First-principles data

r2SCAN meta-GGA gives amorphous Al2O3 with a crystalline HfZrN2 overlayer, with 7 interfacial O atoms per nm² (remark: a learned potential made the glass) a vacuum work function of the separated metal slab of 4.595 eV.